DFT results

α-cristobalite SiO2(101) with 4.9 single silanols per nm², gain peak (mostly the antisymmetric deformation of CH3 bonded to C) in the infrared difference spectrum (after less before, reacting groups only, field normal to the surface, 20 cm-1 line width) of the step O-H* + SiMe3(OEt) → O-SiMe2(OEt)* + CH4, 1.6 nm² cell; r²SCAN+rVV10 (remark: not checked against measurements; the product may have lower forms); infrared intensity gained (per cell, as that of one line of the same height): 2.5 km/mol
wurtzite AlN (space group P6<sub>3</sub>mc), S<sub>N</sub>-Zr<sub>Al</sub> pair, charge +1, spin 1/2, about Cs symmetry, nucleus: Al with 4 N at 1.86 to 1.96 Å, 2.84 Å from the atom with the most spin; hybrid DFT (HSE06) (remark: the isotropic part lacks core polarization); principal ²⁷Al hyperfine value (smallest in size): 17.5 MHz; principal ²⁷Al hyperfine value (middle in size): 18.1 MHz; principal ²⁷Al hyperfine value (largest in size): 19.1 MHz